Computed values

crystal  symmetry  system  functional  remark  result
nitrogen incorporated in place of oxygen in an amorphous In-Zn-O network (In-to-Zn ratio of 1 to 3)  -  at an O site originally bonded to Zn at 1.95 Å, Zn at 1.98 Å, Zn at 2.01 Å, In at 2.22 Å  HSE06  a learned potential made the glass; not checked against measurements, and a related check on crystals missed; one site in one model  (-/+) level relative to the valence band maximum 0.94 eV
MoO(NH3)Cl* → MoOCl* + NH3* on the Mo/N-terminated β-Mo2N(001) surface  -  -  rev-vdW-DF2  this method puts whole depositions too far uphill; the program warned about an electronic state  reaction energy E_rxn, non-interacting separate adsorbates -0.20 eV
near-interfacial V_O in an amorphous HfO2/SiO2 bilayer, both layers amorphous  -  3.1 Å into the amorphous SiO2 from interface 1, at a site bonded to 2 Si  TASK  one site in one model; shallow levels aren't counted  preferred charge state for a Fermi level at the valence band top of amorphous HfO2 2 e; equilibrium defect charge in the n-type limit, E_F = E_C of amorphous HfO2 -2 e
gaseous PbCl  -  name: lead monochloride  binary-encounter-Bethe (BEB) theory on Hartree-Fock orbitals with an ωB97M-V threshold  not checked against measurements; too low, as an outer core shell is left out  maximum total electron-impact ionization cross section 7.98 Å²; electron energy E_max at peak ionization cross section 54 eV
oxygen vacancy (V_O) in the vicinity of the HfO2/Si(001) interface  -  1.0 Å into the amorphous HfO2 from interface 2, the lower (001) face of Si against HfO2, at a site bonded to 1 Hf + 1 Si, Fermi level at the VBM of Si, against O2 molecules  r²SCAN  one site in one model; a lower structure may be missing; not checked against measurements  formation energy, charge state +2 5.75 eV
gas-phase reaction ScCp3 + H2O → ScCp2(OH) + CpH  -  -  ωB97M(2)//PBE0-D3(BJ)  not checked against measurements  enthalpy of reaction at 298 K -30.8 kJ/mol
β-Si3N4(0001) with surface densities of 6.0 nm⁻² for NH2 and 6.0 nm⁻² for NH  -  band of the antisymmetric N-H stretch of NH2 bonded to Si (one mode per cell) at the reacting site after the step Mo(CO)6 → Mo(CO)5* + CO, 1.5 nm² cell  r2SCAN+rVV10  such values missed their lab check in r2SCAN+rVV10; the product may have lower forms  ν̃_harm 3576 1/cm; anharmonic frequency (Morse estimate) 3419 1/cm; harmonic wavenumber after deuteration (H → D) 2633 1/cm
aqueous Hf–N bond cleavage by H2O2 (O–O bond intact) in the Hf(OH)3-NHHf(OH)3 cluster model of an oxidized hafnium nitride surface  -  3 further explicit waters, etchant at 1 mol/L, a path on which the metal first binds the new group  PBE0-D3(BJ)/SMD//B3LYP-D4  this method missed its lab check; no saddle was found, so a constrained structure stands in for it; includes the metal's uptake of water; the metal may hold too few waters; forms with a further bridge, which can be much lower, were left out  ΔG(separated reactants → Hf-N cleavage TS3) at 25 °C -94.6 kJ/mol
decomposition of surface-bound SiH4 to surface-bound SiH3 and H on Rh(111) with 7.0 coadsorbed Cl atoms per nm²  -  1.01 nm² cell  harmonic transition-state theory on rev-vdW-DF2  this method missed its lab check on clean surfaces' barriers; an adsorbed state may be short-lived; it may split as it lands  base-10 logarithm of the forward reaction rate constant in s⁻¹ at 200 °C 12.7; base-10 logarithm of the forward reaction rate constant in s⁻¹ at 300 °C 12.8; base-10 logarithm of the forward reaction rate constant in s⁻¹ at 400 °C 12.8
4H-SiC  P6_3mc, no. 186  Ti interstitial, 4H polytype, charge 0, spin 1, about Cs symmetry, nucleus: Si with 4 C at 1.79 to 1.99 Å and 1 Ti at 2.22 Å, 2.22 Å from the atom with the most spin, mean of 2 alike  r2SCAN on HSE06 geometries  the ground state is unsure; the isotropic part lacks core polarization  isotropic ²⁹Si hyperfine parameter A_iso -6.06 MHz; ²⁹Si anisotropic hyperfine parameter b (with A∥ = a + 2b) -2.93 MHz
Cu_Sc substitution at the CSL Σ3 (112)[1-10] symmetric tilt boundary in Al3Sc with the L1_2 structure  -  substituting on the most compressed Sc site, one solute atom per 1.64 nm²  r²SCAN  not checked against measurements  bulk-to-segregation-site energy difference for the solute, substitutional in bulk Al3Sc as reference (negative = exothermic segregation) -1.00 eV
alpha-Al2O3  R-3c  Zr on Al's site, charge +1, atom: O with 3 Al at 1.85 to 2.01 Å and 1 Zr at 1.98 Å, 2.0 Å from the defect  HSE06 ΔSCF on r2SCAN geometries  such values missed their lab check  O 1s BE shift vs. pristine crystal 0.67 eV
an adlayer of acac on Al/Ni-terminated NiAl(110)  -  0.94 nm² cell, acac: acetylacetonate  rev-vdW-DF2  not checked against measurements  mean formation energy per adsorbate at 1.1 per nm², referenced to CH4(g), H2O(g) and H2(g) 4.01 eV; mean formation energy per adsorbate at 2.1 per nm², referenced to CH4(g), H2O(g) and H2(g) 3.96 eV; mean formation energy per adsorbate at 3.2 per nm², referenced to CH4(g), H2O(g) and H2(g) 4.15 eV; mean formation energy per adsorbate at 4.3 per nm², referenced to CH4(g), H2O(g) and H2(g) 4.53 eV
Cl-covered Si(001)-2×1  -  reaction GeCl2(g) + Cl* → GeCl3* (insertion in a surface bond) at a surface Si atom, 2.36 nm² cell  HSE06-D3(BJ)//r2SCAN+rVV10  not checked against measurements  energy of adsorption of the unreacted species (exothermic taken as negative) -0.44 eV; E_rxn of the product vs. separated reactants -0.48 eV
La2Ir7  R-3m, no. 166  r2SCAN structure  r2SCAN + Boltzmann transport with a constant mean free path  not checked against measurements  [ρ(B) − ρ(0)]/ρ(0) (orbital, B ⊥ J, mean of three axes, Bλ = 100 T nm) 5.2 %; [ρ(B) − ρ(0)]/ρ(0) (orbital, B ⊥ J, mean of three axes, Bλ = 1000 T nm) 98 %; orbital Δρ_∥/ρ_0 averaged over three axes at Bℓ = 100 T·nm 2.5 %; orbital Δρ_∥/ρ_0 averaged over three axes at Bℓ = 1000 T·nm 31 %
amorphous In-Ga-Zn-O (In:Ga:Zn = 1:1:4)  -  O atom (bonded to 3 In; to 3 In and 1 Zn without the defect; 2.95 Å from the defect) at interstitial H (charge +1; as a hydroxyl; nearest metals In at 2.5 Å, Zn at 2.5 Å, Zn at 2.5 Å, Zn at 2.7 Å and In at 2.8 Å)  r²SCAN  such values missed their lab check; a learned potential made the glass; includes a lasting rearrangement of the glass  electric quadrupole coupling constant C_Q of the O-17 nucleus 4.07 MHz; asymmetry parameter η of the electric field gradient tensor 0.22
Ni at the coincidence interface of Cu(111) with Si-terminated 3C-SiC(111)  -  one solute atom per 0.72 nm², matched at 13:9 surface cells, rotated by 13.9°, SiC strained by -1.4% and -1.4%  RPBE  not checked against measurements; an idealized interface, with no sites tried inside the SiC  energy change on moving the solute from a substitutional site in bulk Cu to the most stable segregation site -0.15 eV
amorphous Ta2O5 surface with an OH density of 4.7 nm⁻²  -  reaction O-H* + O-Hf(NMe2)3* → (O)2Hf(NMe2)2* + HNMe2 (later ligand exchange; following O-H* + Hf(NMe2)4 → O-Hf(NMe2)3* + HNMe2; the grafted Hf is bonded to one O and one OH of the surface), 1.27 nm² cell  transition-state theory on r2SCAN+rVV10  this method missed its lab check on barriers; one patch of a glass that a learned potential made; the products lie above the transition state  log₁₀ of the first-order rate constant for crossing the barrier from the start of the path, in s⁻¹, at 100 °C 3.7; log₁₀ of the first-order rate constant for crossing the barrier from the start of the path, in s⁻¹, at 200 °C 5.6; log₁₀ of the first-order rate constant for crossing the barrier from the start of the path, in s⁻¹, at 300 °C 6.8; log₁₀ of the first-order rate constant for crossing the barrier from the start of the path, in s⁻¹, at 400 °C 7.7
Al-terminated L10 TiAl(110) with a flat, clean surface  -  primitive surface cell  r²SCAN  not checked against measurements  probability of electron reflection into another band 0.01
O adatom on the Mo(110) surface with an initial Cl areal density of 8.9 nm⁻²  -  1.12 nm² cell  r2SCAN+rVV10//rev-vdW-DF2  the same calculation in rev-vdW-DF2 missed its lab check on clean surfaces; the layer rearranges into a higher form than its reference, and a lower one may exist  formation energy relative to H2O(g) and H2(g) -1.14 eV; E_ads − E_ads(clean surface), positive if weaker 0.78 eV
near-interfacial V_O in an amorphous Al2O3/InGa3Zn2O8 bilayer, both layers amorphous  -  4.0 Å into the amorphous Al2O3 from interface 2, at a site bonded to 3 Al, Fermi level at the VBM of amorphous InGa3Zn2O8, against O2 molecules  r²SCAN  one site in one model; the defect moves or rebonds away from this site; a lower structure may be missing; not checked against measurements  formation energy, charge state +2 -0.38 eV
H interstitial at a (101) twin boundary in C54-phase TiSi2  -  1.24 solute atoms per nm², with a the shortest axis and c the longest  PBEsol  not checked against measurements; the solute's site lies off the boundary plane  segregation energy at the most favourable site relative to the corresponding bulk TiSi2 site, negative if bound 0.10 eV
indium zinc oxide (amorphous, 1 In per 1 Zn)  -  O atom (bonded to 1 In and 3 Zn; 2.85 Å from the defect) at interstitial H (charge -1; as H on metal; nearest metals Zn at 1.6 Å, In at 1.9 Å, Zn at 2.4 Å, Zn at 2.7 Å and In at 2.8 Å)  HSE06 on r2SCAN geometries  such values missed their lab check; a learned potential made the glass; usually not the lowest form at this charge  electric quadrupole coupling constant C_Q of the O-17 nucleus 2.64 MHz
added hydrogen atom in amorphous MoN  -  mean over cells  r2SCAN on a learned potential's geometries  an unconverged hop may be higher; a learned potential made the glass  mean hop length along the easiest endless path 1.7 Å
gas-phase dissociation SiMe(OH)3 → SiMe(OH)2 + OH  -  -  PBE0-D3(BJ)//ωB97X-D3(BJ)  not checked against measurements  energy required to break the bond at T = 0 K 5.57 eV
SiBr3I adsorbed on tetragonal MoSi2(110) with mixed Mo/Si termination  -  -  RPBE//rev-vdW-DF2  the same calculation in rev-vdW-DF2 missed its lab check on binding energies  harmonic Gibbs free energy of adsorption at 10 Pa and 200 °C 0.18 eV; harmonic Gibbs free energy of adsorption at 10 Pa and 300 °C 0.45 eV; harmonic Gibbs free energy of adsorption at 10 Pa and 400 °C 0.71 eV
substitutional N at the O site in low-density amorphous InGaZnO4 (ρ = 5.24 g/cm³)  -  at an O site originally bonded to Zn at 1.99 Å, Zn at 2.00 Å, In at 2.05 Å, In at 2.16 Å  DD-PBE0  a learned potential made the glass; not checked against measurements, and a related check on crystals missed; one site in one model  (-/+) level's depth below the conduction band minimum 1.44 eV; (-/+) level relative to the valence band maximum 2.22 eV
I/RuAl(110) with 8.0 I atoms nm⁻² adsorbed on the originally clean surface  -  removal of one surface atom as Ru(g), 1.00 nm² cell  r2SCAN+rVV10  not checked against measurements; an upper bound; r2SCAN+rVV10's magnetism here may be an artefact  energy required for removal at the least strongly held site found, any ligands being taken from the surface 7.23 eV
WO3  P2_1/c, no. 14  W-site Ge  HSE06  a further charge may be stable  most positive stable charge 3 e
CaTiO3 perovskite with 1 Ca on Ti sites and 1 oxygen vacancy per 8 f.u.  -  lowest arrangement found, stress-free, space group P1, pseudocubic axes a ≤ b ≤ c, single domain at 0 K and fixed strain  PBEsol  the same calculation in r2SCAN+rVV10 missed its lab check; the cell is polar, so this may be a frozen ferroelectric's response; r2SCAN+rVV10 overestimates undoped CaTiO3's permittivity  isotropic average of the static dielectric tensor 90.7; static dielectric constant along a 147; static κ along the b axis 47.3; static ε_r along c 78.2
otherwise hydrogen-terminated Ge(110) surface  -  reaction GeH3* → GeH* + H2(g) (elimination from an adsorbed fragment; the group's H leaves with one of its own H atoms) at two bonded surface atoms (Ge-GeH3 and Ge-H), 1.36 nm² cell  ωB97M-V//r2SCAN+rVV10 with a CCSD(T) cluster correction  not checked against measurements; the surface rearranged as it relaxed  reaction energy including product desorption 1.59 eV; pre-desorption reaction energy (to adsorbed products) 1.47 eV; desorption energy of the gaseous product 0.12 eV
neutral Sc atom interacting with a neutral Tl atom in vacuum  -  lowest electronic state found, the interaction energy over the bare nuclei's repulsion  scalar-relativistic r2SCAN  not checked against measurements; lacks spin-orbit coupling, which matters here  screening function at an interatomic distance of 1.6 Å 0.00115; screening function at an interatomic distance of 1.8 Å 0.000588; screening function at an interatomic distance of 2 Å 0.000261; screening function at an interatomic distance of 2.2 Å 6.59e-05; screening function at an interatomic distance of 2.4 Å -5.5e-05; screening function at an interatomic distance of 2.6 Å -0.000121